DFT (r2SCAN) predicts that HfOs in Pm3̄m has an enthalpy of formation of -0.8 eV atom⁻¹. Experimentally, it has a formation enthalpy of -93.4 kJ/mol, or -0.484 eV/atom.
DFT (r2SCAN) gives CaZn₅ in P6/mmm an enthalpy of formation of -0.3 eV atom⁻¹. Measurements on it find a formation enthalpy of -138.1 kJ/mol (ξ).
r2SCAN+rVV10 gives Ag₂SnTe₄Zn in I4̄ an enthalpy of formation of -0.2 eV atom⁻¹.
DFT (r2SCAN) predicts that Ba5Bi5O13 in C2 has an enthalpy of formation of -2.0 eV atom⁻¹.
DFT (r2SCAN) gives Ti8GaC4 in I4/m an enthalpy of formation of -0.8 eV atom⁻¹.
r2SCAN+rVV10 gives Al₃GaN₄ in Pm an enthalpy of formation of -1.4 eV atom⁻¹.
r2SCAN+rVV10 predicts that HgMg₃Te₄ in P4̄3m has an enthalpy of formation of -0.8 eV atom⁻¹.
DFT (r2SCAN) gives Cu3Au-type Ir₃Zr an enthalpy of formation of -0.8 eV atom⁻¹.